Computed values

low-density amorphous structure of InGaZnO4 at 5.24 grams per cubic centimetre, O atom (bonded to 1 In, 1 Ga and 1 Zn at 1.88 to 2.05 Å), pristine structure from quench run 8; LAK on r²SCAN geometries (remark: such values missed their lab check; a learned potential made the glass); C_Q(¹⁷O): 4.66 MHz